DFT results

r2SCAN meta-GGA gives Zr in I4/mcm a formation enthalpy of 0.33 eV/atom.
r2SCAN meta-GGA gives Rh4Rb2SiAs3 in P4mm a formation enthalpy of -0.69 eV/atom.
r2SCAN meta-GGA predicts that BeLu2SiO6 in P21/c has a formation enthalpy of -3.28 eV/atom.
r2SCAN meta-GGA gives CaFe2O4-type V2NaO4 a formation enthalpy of -2.57 eV/atom.
r2SCAN meta-GGA predicts that Gd16Si7O36(AsO4) in P1 has a formation enthalpy of -3.46 eV/atom.
r2SCAN meta-GGA predicts that Al2ZrSi in I4/mmm has a formation enthalpy of -0.47 eV/atom.
r2SCANh gives Ca24PdSn3O32 in Amm2 a formation enthalpy of -2.86 eV/atom.
r2SCAN meta-GGA gives Al7Ga2 in Immm a formation enthalpy of 0.04 eV/atom.
r2SCAN+D4 predicts that Sb8Te3 in R-3m has a formation enthalpy of -0.03 eV/atom.
GGA-PBEsol gives Ni3Zr4Ge in Pm a formation enthalpy of -0.54 eV/atom.
r2SCAN meta-GGA predicts that RuAc5S4 in C2/m has a formation enthalpy of -1.85 eV/atom.
r2SCAN meta-GGA predicts that Al3La2SrO9 in P4/mmm has a formation enthalpy of -3.38 eV/atom.
GGA-PBEsol gives CuNiTh in Pnma a formation enthalpy of -0.32 eV/atom.
r2SCAN meta-GGA gives Au4CuK in Cmmm a formation enthalpy of -0.21 eV/atom.
r2SCAN meta-GGA predicts that RaSr2O6 in C2/m has a formation enthalpy of -2.03 eV/atom.
GGA-PBEsol gives Ru2PS3 in P21 a formation enthalpy of -0.59 eV/atom.
r2SCAN meta-GGA predicts that Au2Ta3C2 in P63/mmc has a formation enthalpy of -0.44 eV/atom.
r2SCAN meta-GGA predicts that Th2NiN3 in Immm has a formation enthalpy of -1.44 eV/atom.
r2SCAN+rVV10 gives MgSe in P2/m a formation enthalpy of -1.36 eV/atom. When MgSe (phase not stated) is measured, the formation enthalpy is -272.9 kJ/mol.
r2SCAN+rVV10 gives ordered ZnTe0.25Se0.75 in P3m1 a formation enthalpy of -0.73 eV/atom.
r2SCANh gives GaTaMo2Te3 in P21/m a formation enthalpy of -0.25 eV/atom.
r2SCAN meta-GGA predicts that Hg2Zr2Hf2C3 in P-3m1 has a formation enthalpy of -0.81 eV/atom.
r2SCAN meta-GGA predicts that Ag2Ba2GeAs in P-6m2 has a formation enthalpy of -0.70 eV/atom.
r2SCAN meta-GGA predicts that LaCoSn2 in Cmcm has a formation enthalpy of -0.52 eV/atom.
r2SCAN+rVV10 gives TiO3H4F2 in P-1 a formation enthalpy of -2.03 eV/atom.
r2SCAN meta-GGA predicts that ζ-Nb2O5 has a formation enthalpy of -2.90 eV/atom. Experiment gives Nb2O5 (phase not stated) a formation enthalpy of -454.7 kcal/mol (298 K).
r2SCAN meta-GGA predicts that ScNb2Os4Al in P4/mmm has a formation enthalpy of -0.52 eV/atom.
r2SCAN+rVV10 gives Ru2LaSi in Pnma a formation enthalpy of -0.42 eV/atom.
HSE06 hybrid DFT predicts that ordered AgIn0.5Ga0.5O2 in P-3m1 has a formation enthalpy of -1.13 eV/atom.
r2SCAN+U predicts that La24Cu7MnO48 in C2/m has a formation enthalpy of -3.07 eV/atom.
r2SCAN meta-GGA gives BeCs2SiTe2Se2 in C2 a formation enthalpy of -0.94 eV/atom.
r2SCAN+rVV10 gives W6TeBr3Cl7 in R32 a formation enthalpy of -0.72 eV/atom.